{"formula": "quartz (SiO2)", "sg": "P3221", "case": "nitrogen-on-oxygen substitution neighboring a magnesium-on-silicon substitution, q = +1, point group C1", "xc": "HSE06 at r2SCAN's lattice", "bond length r(N–O) in the defect centre [angstrom]": 1.242}
{"formula": "monoclinic HfO2", "sg": "P21/c", "case": "Si on Hf's site next to interstitial N, charge +1, C1 symmetry", "xc": "r2SCAN", "shortest N–O bond length at the defect [angstrom]": 1.416, "mean Si–O distance (defect Si to 3 O neighbours) [angstrom]": 1.636, "total magnetic moment (spin contribution) [μB]": 0}